Simulation summary

Formula & Space group & Case & Functional & Remark & Vacuum work function [eV] \\
\hline
La₂Ir₂Cu & Immm & (100) facet, 4.3 Å thick film & HSE06 & - & 2.46 \\
CuInSn & P4/nmm & (100) facet, 6.7 Å thick film & N12 & - & 3.93 \\
Hf₂Mn₃Ga & P6₃/mmc & (10-10) facet, 12.7 Å thick film & HSEsol & - & 4.18 \\
PtCu₂ & P-3m1 & (10-10) facet, 9.2 Å thick film & rVV10 & - & 5.21 \\
InAu₂Sb & P4/mmm & (110) facet, 11.2 Å thick film & r2SCAN+SOC & doubtful & 4.46 \\
NiGeP₃ & Cc & (010) facet, 21.1 Å thick film & r2SCAN & - & 4.57 \\
La₂Sb & I4/mmm & (100) facet, 4.6 Å thick film & r2SCAN & - & 2.73 \\
WC-type ZrSe & P-6m2 & (11-20) facet, 10.6 Å thick film & r2SCAN & - & 3.41 \\
L12 CrPt3 & Pm-3m & (111) surface, 4.5 Å film & r2SCAN+SOC & - & 5.28 \\
URu₂Si₂ & I4/mmm & (100) facet, 4.1 Å thick film & PBEsol+SOC & not the ground state & 4.65 \\
MgIrZn2 & I4/mmm & (100) surface, 7.6 Å film & HSE06 & - & 4.12 \\
YGe & Pnma & (100) surface, 3.9 Å film & HSE06 & - & 2.66 \\